According to r²SCAN with HSE06 band edges, the B(Al) defect in Ga₇AlAs₈ (#216) (ordered alloy, elemental reference states for all atomic chemical potentials) (remark: not checked against measurements) has a formation energy ΔE_f with the Fermi level at the center of the bandgap of 2.03 eV and a favored charge state for the Fermi level at the gap center of 0.00 e.

According to DFT-HSE06, the P(O) defect in Pb₂ZrTiO₆ (PZT 50/50) (#160) (Wyckoff site 9b, coordinated by 1 Zr, 1 Ti and 1 Pb at an average distance of 2.19 Å, chemical potentials set to those of the pure elements) (remark: an unsure finite-size correction; not checked against measurements) has a formation energy ΔE_f with the Fermi level at the center of the bandgap of 3.03 eV, a favored charge state for the Fermi level at the gap center of 7 e and a formation energy (charge +7, Fermi level at VBM) of -10.69 eV.

According to DFT-HSE06, B on Bi's site in rhombohedral Bi2Se3 (R-3m) (with the pure elements as reservoirs) (remark: not checked against measurements) has a formation energy ΔE_f with the Fermi level at the center of the bandgap of 1.43 eV, a favored charge state for the Fermi level at the gap center of 0.00 e and a formation energy (charge 0, Fermi level at VBM) of 1.43 eV.

According to DFT-HSE06, the Er(Al) defect in InAl₃P₄ (#215) (ordered alloy, elemental reference states for all atomic chemical potentials) (remark: the guest's 4f shell is frozen; not checked against measurements) has a formation energy ΔE_f with the Fermi level at the center of the bandgap of -0.28 eV, a favored charge state for the Fermi level at the gap center of 0.00 e and a formation energy (charge 0, Fermi level at VBM) of -0.28 eV.

At the r²SCAN+rVV10 with HSE06 band edges level, the Se(Sb) defect in GaAlSb₂ (#115) (ordered alloy, elemental reference states for all atomic chemical potentials) (remark: not checked against measurements) shows a formation energy ΔE_f with the Fermi level at the center of the bandgap of -0.46 eV and a favored charge state for the Fermi level at the gap center of 1 e.

According to r²SCAN with HSE06 band edges, the Ba(Zn) defect in cubic zinc selenide (atoms exchanged with reservoirs of the pure elements) (remark: not converged with the cell's size; not checked against measurements) has a formation energy ΔE_f with the Fermi level at the center of the bandgap of -0.69 eV and a favored charge state for the Fermi level at the gap center of 0.00 e.

At the rev-vdW-DF2 with HSE06 band edges level, the In(Mg) defect in MgZn₇Se₈ (#216) (ordered alloy, elemental reference states for all atomic chemical potentials) (remark: not checked against measurements) shows a formation energy ΔE_f with the Fermi level at the center of the bandgap of 1.57 eV and a favored charge state for the Fermi level at the gap center of 1 e.

At the rev-vdW-DF2 with HSE06 band edges level, the Pb(Mg) defect in MgZnSe₂ (#115) (ordered alloy, elemental reference states for all atomic chemical potentials) (remark: not checked against measurements) shows a formation energy ΔE_f with the Fermi level at the center of the bandgap of 2.77 eV and a favored charge state for the Fermi level at the gap center of 0.00 e.

According to r²SCAN+rVV10 with HSE06 band edges, Bi on Al's site in Al2SbAs (P-4m2) (an ordered alloy, with the pure elements as reservoirs) (remark: not checked against measurements) has a formation energy ΔE_f with the Fermi level at the center of the bandgap of 1.98 eV and a favored charge state for the Fermi level at the gap center of 0.00 e.

At the DFT-HSE06 level, the Ir(Sb) defect in BiSbTe₃ (#10) (ordered alloy, elemental reference states for all atomic chemical potentials) (remark: an unsure finite-size correction; a hybrid suits this metal reservoir poorly; not checked against measurements) shows a formation energy ΔE_f with the Fermi level at the center of the bandgap of -0.10 eV, a favored charge state for the Fermi level at the gap center of 0.00 e and a formation energy (charge 0, Fermi level at VBM) of -0.10 eV.

At the DFT-HSE06 level, interstitial Li in gamma-InSe (R3m) (with the pure elements as reservoirs) (remark: a lower state may be missing; not checked against measurements) shows a formation energy ΔE_f with the Fermi level at the center of the bandgap of -1.29 eV, a favored charge state for the Fermi level at the gap center of 1 e and a formation energy (charge +1, Fermi level at VBM) of -1.87 eV.

At the DFT-HSE06 level, interstitial Zn in Al8SbAs7 (F-43m) (an ordered alloy, with the pure elements as reservoirs) (remark: a lower state may be missing; not checked against measurements) shows a formation energy ΔE_f with the Fermi level at the center of the bandgap of 1.95 eV, a favored charge state for the Fermi level at the gap center of 2 e, a formation energy (charge +2, Fermi level at VBM) of 0.28 eV, a formation energy (charge +1, Fermi level at VBM) of 1.23 eV and a formation energy (charge 0, Fermi level at VBM) of 2.37 eV.

According to r²SCAN with HSE06 band edges, the Arᵢ defect in CaF₂ (calcium fluoride) (#225) (atoms exchanged with reservoirs of the pure elements) (remark: a lower state may be missing; not checked against measurements) has a formation energy ΔE_f with the Fermi level at the center of the bandgap of 3.40 eV and a favored charge state for the Fermi level at the gap center of 0.00 e.

At the DFT-HSE06 level, the Pd(Si) defect in zircon (ZrSiO₄) (atoms exchanged with reservoirs of the pure elements) (remark: a hybrid suits this metal reservoir poorly; not checked against measurements) shows a formation energy ΔE_f with the Fermi level at the center of the bandgap of 10.30 eV, a favored charge state for the Fermi level at the gap center of -1 e, a formation energy (charge +1, Fermi level at VBM) of 10.29 eV, a formation energy (charge 0, Fermi level at VBM) of 11.36 eV, a formation energy (charge -1, Fermi level at VBM) of 13.53 eV and a formation energy (charge -2, Fermi level at VBM) of 16.94 eV.

According to rev-vdW-DF2 with HSE06 band edges, the Liᵢ defect in cristobalite-like germanium diselenide (#122) (atoms exchanged with reservoirs of the pure elements) (remark: a lower state may be missing; not checked against measurements) has a formation energy ΔE_f with the Fermi level at the center of the bandgap of -1.73 eV and a favored charge state for the Fermi level at the gap center of 1 e.

At the rev-vdW-DF2 with HSE06 band edges level, the Fe(Al) defect in CuAu-ordered GaAlAs₂ (ordered alloy, elemental reference states for all atomic chemical potentials) (remark: not checked against measurements) shows a formation energy ΔE_f with the Fermi level at the center of the bandgap of 2.18 eV and a favored charge state for the Fermi level at the gap center of -1 e.